Sn3Si4C3 (Cm) by PBEsol => near-Fermi-level density of states (DOS, window half-width ≈ 0.4 eV) 0.189 states/eV per atom